Computed values

r²SCAN gives Mg5Ag5Zn2 in R-3m an ε2^inter(0.5 eV) of 114, an ε2^inter(0.75 eV) of 62, an ε2^inter(1 eV) of 37, an ε2^inter(1.25 eV) of 18, an ε2^inter(1.5 eV) of 9.3 and an ε2^inter(2 eV) of 10.

r²SCAN predicts that Zn4Ga9Al11 in Cmmm has an ε2^inter(0.5 eV) of 312, an ε2^inter(0.75 eV) of 165, an ε2^inter(1 eV) of 93, an ε2^inter(1.25 eV) of 61, an ε2^inter(1.5 eV) of 39 and an ε2^inter(2 eV) of 28.